First-principles data

SiO₂ (amorphous, 4.1 surface OH per nm²), C atom (in a molecule with no bond to the surface; bonded to 3 H and C) of intact adsorbed EtI, 0.69 nm⁻² coverage by r2SCAN ΔSCF on r2SCAN+rVV10 geometries (remark: not checked against measurements; one small patch, and a learned potential made the glass; the surface is metastable, as it has a lower form) → core-level C 1s binding-energy shift (relative to C bonded to 3 H and C in gaseous EtI) -0.88 eV, initial-state part of the C 1s shift (relative to C bonded to 3 H and C in gaseous EtI) -0.01 eV, final-state (screening) part of the C 1s shift (relative to C bonded to 3 H and C in gaseous EtI) -0.87 eV
Si₀.₅Ge₀.₅(100) with every Si–Ge dimer saturated by OH (on Si) and H (on Ge), adjacent dimers in a row oppositely oriented, C atom (in C2H6In; bonded to 3 H and In; one of 2 alike) of reacted InMe3 (split into C2H6In (on Ge and O) and CH3 (on Si)), 0.82 nm⁻² coverage by r2SCAN on r2SCAN+rVV10 geometries (remark: one random arrangement of the alloy; other products may be lower) → initial-state Bader charge of C (no core hole) -0.36 e, q_Bader(C) with the core hole (hole charge included) -1.19 e, core-hole-induced increase in the adsorbate's Bader electron count (overestimates CT) 0.31, peak-to-peak variation of the initial-state carbon 1s shift among like atoms 0.11 eV
the gas-phase dissociative ionization e⁻ + Et2O → CH3CH2OCH2⁺ + CH3 + 2 e⁻, parent molecule: diethyl ether by ωB97M-V//ωB97X-D3(BJ) → thermodynamic energy threshold E_thr at 0 K 10.41 eV
bare amorphous InGaZnO4, C atom (bonded to O and 2 C) of intact adsorbed hexafluoroacetylacetone (enol), coverage 0.86 per nm² by r2SCAN on r2SCAN+rVV10 geometries (remark: one small patch, and a learned potential made the glass; at best metastable, as a reacted form is lower; a bond of the surface opens) → initial-state Bader charge of C (no core hole) 0.62 e, q_Bader(C) with the core hole (hole charge included) -0.52 e, core-hole-induced increase in the adsorbate's Bader electron count (overestimates CT) 0.22
wurtzite Al₀.₉₂₆Ca₀.₀₃₇Si₀.₀₃₇N, 180° domain wall, (101̄0) wall plane, inversion domain boundary of zigzag IDB* type, one randomly generated alloy arrangement with 216 sites by r2SCAN on r2SCAN+rVV10 geometries (remark: not checked against measurements) → DW energy 221 mJ/m², average Peierls-type barrier for one-step motion of a flat domain wall 541 mJ/m²
aluminum-doped wurtzite Ga₀.₇₅Sc₀.₂₅N (50% of cation sites), zero stress, single Al₂₄Sc₁₂Ga₁₂N₄₈ SQS, homogeneous polarization switching via the nonpolar h-BN-like phase by r2SCAN+rVV10 (remark: this method missed its lab check; real films switch at far lower fields) → forward intrinsic coercive field (maximum-slope estimate from the switching path) 21.2 MV/cm, E_c (intrinsic, max. path slope, backward) 20.6 MV/cm
bcc potassium, crystal structure from r2SCAN by r2SCAN → average Fermi velocity 8.42 ×10⁵ m/s
C₂H₄ adsorbed on the clean AlN(101̄0) surface, molecular adsorbate, areal density 1.08 nm⁻² by HSE06-D3//r2SCAN+rVV10 (remark: not checked against measurements) → adsorption energy, defined as E(adsorbate/surface) − E(surface) − E(free adsorbate) -1.90 eV
a-TiO₂ with an OH site density of 4.1 sites/nm², reaction O-H* + Hf(MeCp)2Me2 → O-Hf(MeCp)2Me* + CH4 (Hf(MeCp)2Me2 = dimethylbis(methylcyclopentadienyl)hafnium), at a gas pressure of 10 Pa, in a 1.46 nm² simulation cell by transition-state theory on ωB97M-V//r2SCAN+rVV10 (remark: not checked against measurements; one patch of a glass that a learned potential made) → E_a,des of the gaseous product at 250 °C (Arrhenius) 0.20 eV, log10 of the desorption rate constant of the gaseous product in s⁻¹ at 250 °C 11.0
pseudomorphic Ta on Os(0001) by rev-vdW-DF2 (remark: the same calculation in r2SCAN+rVV10 missed its lab check on wetting) → film growth energy per atom for ML 1 with unstrained bulk metal as the reference (negative sign = wetting) -0.02 eV, energy per atom to add ML 2, referenced to strain-free bulk metal 0.20 eV, energy per atom to add ML 3, referenced to strain-free bulk metal 0.34 eV, energy per unit area to cover the bare substrate with one monolayer taken from the bulk metal -0.04 J m-2, adsorption energy per atom of the first monolayer, free-atom reference (positive = exothermic) 8.27 eV, energy of the substrate-capped first monolayer relative to the uncapped overlayer, per film atom 0.05 eV
bixbyite In2O3 in Ia-3, S on O's site, charge +1, spin 1/2, about C1 symmetry, nucleus: In with 5 O at 2.08 to 2.34 Å and 1 S at 2.36 Å, 2.36 Å from the atom with the most spin by DD-PBE0 on HSE06 geometries (remark: this charge is never the stable one) → NQCC of ¹¹⁵In -207 MHz, Voronoi spin population of the atom -0.001 electrons
gas-phase reaction CHCF → CCF + H by rev-vdW-DF2//PBE0-D3(BJ) → ΔH_298K of reaction 545.2 kJ mol⁻¹
the aqueous reaction Br2 + Si(OH)(SiH3)3 → SiBr(OH)(SiH3)2 + SiH3Br, undissociated molecules at 1 mol/L in pure water, no explicit solvent by ωB97M-V/C-PCM//B3LYP-D4 (remark: checked against only a few measurements) → free-energy change ΔG from reactants to products at 25 °C -292.7 kJ mol⁻¹
reaction Ti(Cp)* → Ti(cyclo[CCHCHCHCH])* + H* on Si/Ti-terminated C54-TiSi2(131) (axes a < b < c) by optB88-vdW//rev-vdW-DF2 (remark: the same calculation in rev-vdW-DF2 missed its lab check) → activation barrier relative to the adsorbed reactant 0.97 eV
H at an interstitial site in amorphous In-Ga-Zn oxide (In:Ga:Zn = 1:3:6 at. ratio), charge +1, H bonded to an O whose Ga neighbours lie at 1.93 and 1.98 Å, next O at 2.4 Å from the H by r2SCAN (remark: a learned potential made the glass; this method's wavenumbers just missed their lab check) → calculated harmonic O-H stretch frequency 3589 1/cm, O–H distance 0.975 Å, Bader charge of H 0.61 e
amorphous In-Ga-Zn oxide (In:Ga:Zn = 1:2:1), In atom (bonded to 5 O; 3.37 Å from the defect) at interstitial H (charge -1; as a hydroxyl; nearest metals Ga at 2.4 Å, In at 2.5 Å, Ga at 3.0 Å, In at 3.3 Å and Ga at 3.3 Å) by LAK on r2SCAN geometries (remark: such values missed their lab check, which had only other elements; a learned potential made the glass; metals trap two of the electrons, and in HSE06 such forms are almost never as stable as charge +1; includes a lasting rearrangement of the glass) → ¹¹⁵In quadrupolar coupling constant C_Q -161 MHz
TiN in Fm-3m, randomly placed H atoms on N sites, 2.9 per 100 lattice sites, or 6% of the N sites by PBEsol → typical d_NN(H–H) 4.44 Å, typical shortest H–N distance for each H atom 2.96 Å, typical shortest H–Ti distance for each H atom 2.15 Å, typical d_NN(N–N) 2.96 Å, typical shortest N–Ti distance for each N atom 2.09 Å, typical d_NN(Ti–Ti) 2.92 Å
amorphous multicomponent oxide with In, Ga and Zn cations in a mole ratio of 1:1:2, Zn atom (bonded to 3 O; to 4 O without the defect; 3.16 Å from the defect) at interstitial H (charge +1; as a hydroxyl; nearest metals Zn at 2.3 Å, In at 2.5 Å, Zn at 2.6 Å, In at 2.7 Å and Zn at 3.2 Å) by r2SCAN (remark: such values missed their lab check; a learned potential made the glass) → ⁶⁷Zn NQCC (C_Q) 55.0 MHz, η (EFG) 0.50
gas-phase dissociative ionization e⁻ + GaMe(NHtBu) → Ga(NHtBu) + CH3⁺ + 2 e⁻ by r2SCAN-D4//ωB97X-D3(BJ) (remark: not checked against measurements) → thermodynamic energy threshold E_thr at 0 K 11.27 eV
gas-phase dissociative electron attachment e⁻ + Hf(NMe2)(OH)3 → Hf(OH)3 + NMe2⁻ by ωB97M-V//ωB97X-D3(BJ) (remark: not checked against measurements) → thermodynamic energy threshold E_thr at 0 K 3.50 eV
orthorhombic silicon triboride (SiB₃) in #74 by RPBE//rev-vdW-DF2 (remark: not checked against measurements) → Δ_fG at T = 200 °C within the harmonic approximation -0.041 eV atom⁻¹, Δ_fG at T = 300 °C within the harmonic approximation -0.041 eV atom⁻¹, Δ_fG at T = 400 °C within the harmonic approximation -0.041 eV atom⁻¹
CH₃CH(OH)CH₂NCH₂* ⟶ CH₃CH(O)CH₂NCH₂* + H* at the Ni-terminated (100) facet of δ-phase Ni₂Si (lattice constants b < a < c) by harmonic transition-state theory on r2SCAN+rVV10//rev-vdW-DF2 (remark: the same calculation in rev-vdW-DF2 missed its lab check on barriers) → log10 k_fwd (s⁻¹) at 200 °C 4.9, log10 k_fwd (s⁻¹) at 300 °C 6.0, log10 k_fwd (s⁻¹) at 400 °C 6.9, log10 of the reverse rate constant in s⁻¹ at 300 °C, per site at unit coverages 1.1, log10 of the reaction probability per incident gas molecule at 300 °C 0.0
the gas-phase dissociative electron attachment e⁻ + ZrCl3(NEtMe) → ZrCl2(NEtMe) + Cl⁻ by ωB97M-V//ωB97X-D3(BJ) (remark: not checked against measurements) → thermodynamic energy threshold E_thr at 0 K 1.44 eV
α-alumina in #167, Ag interstitial defect, each chemical potential set to the energy per atom of the pure element by r2SCAN with HSE06 band edges (remark: a lower state may be missing; the guest may have taken a host atom's site; not checked against measurements) → defect formation energy at mid-gap 9.25 eV, equilibrium charge state for a mid-gap Fermi level 1 e
BPSG with an atomic ratio B:P:Si = 3:2:14 (modeled as Si₂₈B₆P₄O₇₅), reaction B-O + H2 → B-H + H-O of one molecule with one B-O bond, one representative 1.37 Å B–O bond in a 138° B–O–Si linkage, with 3 O ligands on the attacked B and 1 B and 1 Si on the leaving O by PBE0-D3(BJ) on r2SCAN+rVV10 geometries (remark: the same calculation in r2SCAN+rVV10 missed its lab check on reaction energies; the glass is a bond-switching model) → overall reaction energy from the free gas molecule and guest-free glass to the product (negative if downhill) 0.89 eV
the W2N (fcc metal with ordered N in half of its octahedral holes)(001) / fcc Cu(111) junction, listed from the bottom up, matched at 3:10 surface cells, strained by up to 1.1%, each crystal's close-packed rows turned from the last one's by 14° by r2SCAN + Landauer transport (remark: this method missed its lab check on sharp joins of pure metals; an idealized interface; may not be converged) → specific resistance 2.91 fΩ m², mode-averaged reflection probability of electrons injected from the bottom W₂N electrode 66.5 %, mean reflection coefficient for electrons arriving from the top Cu layer 77.8 %, ballistic Landauer conductance per unit area 0.2483 ×10¹⁵ S/m²
Ta at the (11-22)[1-100] symmetric tilt grain boundary in hcp Ru, substituting for Ru, 4.23 solute atoms per nm² by r2SCAN → smallest distance between an tantalum atom and any ruthenium atom 2.62 Å, Bader charge of the Ta solute 1.40 e, GB expansion along the plane normal, referenced to the clean GB 0.08 Å
amorphous SiO_x network with stoichiometry x = 1.5 (represented by Si₄₄O₆₆), reaction Si-O + HF → Si-F + H-O of one molecule with one Si-O bond, attack on Si bonded to 4 O, cleaving one typical 1.64 Å bond to O that bridges 2 Si at 124° by rev-vdW-DF2 on r2SCAN+rVV10 geometries (remark: barely checked against measurements; the glass is a bond-switching model; probably about 0.2 eV too low, to judge by coupled cluster on molecules; the highest of 2 saddles) → transition state energy E_TS (referenced to the free gas and pristine glass) 1.12 eV, barrier to reaction from the molecule's energetically most favourable state beside the bond 1.59 eV
Si(100)-(2×1) surface with every surface dimer terminated by one F per atom, etch step (*Si)2(*SiF)Si• + COF2(g) → (*Si)2(*SiF)SiF + COF(g) (the dangling bond taking F from COF2), 1.18 nm² slab cell by transition-state theory on HSE06-D3(BJ)//r2SCAN+rVV10 with a ωB97M-V cluster correction (remark: r2SCAN+rVV10 missed its lab check on barriers; semilocal DFT tends to lower or remove radicals' barriers) → log10(rate/s⁻¹) per free site, from the gas at 1 Torr and 25 °C -19.0, log10(rate/s⁻¹) per free site, from the gas at 1 Torr and 250 °C -9.8, log10(rate/s⁻¹) per free site, from the gas at 1 Torr and 600 °C -4.6, log10(k/s⁻¹) from the adsorbed state at 25 °C -13.5, log10(k/s⁻¹) from the adsorbed state at 250 °C -2.2, log10(k/s⁻¹) from the adsorbed state at 600 °C 3.9
gaseous SiH(OH)⁻, doublet, anion of: hydrido(hydroxo)silicon by ωB97X-D3(BJ) → Hirshfeld partial charge on silicon -0.53 e, Hirshfeld charge q of the H atom bonded only to the central Si -0.18 e, sum of Hirshfeld atomic charges over the OH ligand -0.29 e, Hirshfeld spin population ρ_spin(Si) 0.87, Hirshfeld spin density on the terminal H of the central Si atom 0.04, Hirshfeld spin on the coordinated OH group 0.09
Sc substituting for Al at the Al₃Sc(111)/Ti-terminated TiN(111) coincidence interface, 1 antisite/0.87 nm², 1:4 surface-cell match, twist angle 0°, strain in TiN of -3.4% and -3.4% by r2SCAN (remark: this method missed its lab check; an idealized interface, with no sites tried inside the TiN; the conductor would break within itself first) → per-antisite change in the ideal work of separation (Rice–Wang), Al₃Sc fracture surface, negative if embrittling -0.58 eV, ΔW_sep per area (antisite on the Al₃Sc fracture surface) -0.11 J m-2
cubic zinc selenide (ZnSe) in #216, (111) CTB, rotation twin by PBEsol on r2SCAN geometries → electron potential-energy step across the fault, towards the cation face 0.004 eV